- CaAu2 (space group Imma): PBEsol + Boltzmann transport (remark: the same calculation in r2SCAN missed its lab check) ρph along the a axis at 673 K 19.2 μΩ·cm, phonon-limited electrical resistivity along b at 673 K 34.4 μΩ·cm, phonon-limited electrical resistivity along c at 673 K 25.9 μΩ·cm, phonon-limited electrical resistivity at 673 K, averaged over directions 25.0 μΩ·cm
- CaNiIn4 (space group Cmcm, No. 63): RPBE + Boltzmann transport (remark: the same calculation in r2SCAN missed its lab check) ρph along the a axis at 673 K 30.0 μΩ·cm, phonon-limited electrical resistivity along b at 673 K 52.5 μΩ·cm, phonon-limited electrical resistivity along c at 673 K 42.2 μΩ·cm, phonon-limited electrical resistivity at 673 K, averaged over directions 39.4 μΩ·cm
- YCoSi2 (space group Cmcm): r2SCAN + Boltzmann transport (remark: this method missed its lab check) ρph along the a axis at 673 K 50.7 μΩ·cm, phonon-limited electrical resistivity along b at 673 K 178 μΩ·cm, phonon-limited electrical resistivity along c at 673 K 39.1 μΩ·cm, phonon-limited electrical resistivity at 673 K, averaged over directions 58.9 μΩ·cm
- CoPtO2 delafossite: r2SCAN + Boltzmann transport (remark: this method missed its lab check) ρph along the a axis at 673 K 5.75 μΩ·cm, phonon-limited electrical resistivity along c at 673 K 9170 μΩ·cm, phonon-limited electrical resistivity at 673 K, averaged over directions 8.62 μΩ·cm